{"compound": "Sn2Mg2Sr", "space_group": "P4/nmm, No. 129", "system": "(100) face, 7.1 Å thick", "method": "r2SCAN+rVV10", "conduction band minimum below the vacuum level [eV]": 2.92}
{"compound": "NiMoSrP2", "space_group": "I-4m2, No. 119", "system": "(100) face, 3.9 Å thick", "method": "HISS", "remark": "doubtful", "conduction band minimum below the vacuum level [eV]": 3.79}
{"compound": "NdO2", "space_group": "C2/m, No. 12", "system": "(010) face, 8.0 Å thick", "method": "r²SCAN", "conduction band minimum below the vacuum level [eV]": 2.06}
{"compound": "CuLaS2", "space_group": "P3m1, No. 156", "system": "(11-20) face, 10.1 Å thick", "method": "r²SCAN", "conduction band minimum below the vacuum level [eV]": 2.34}